LDA on r²SCAN+rVV10 geometries gives a shorted capacitor of polar (Pca21) Hf0.5Zr0.5O2 (001) between Ti-ended TiN(111) electrodes (8 cation planes thick, ordered alloy, rock-salt TiN strained to fit the film, abrupt single-domain model, polarization counted from cubic fluorite, with 1/2 O added for each outermost cation at its top interface, polarized toward the top interface) (remark: not checked against measurements; electrons in the film probably pin an interface's barrier; the reference film became distorted at an interface) an n-type Schottky barrier shift at the top interface with respect to the stoichiometric case of 0.12 eV.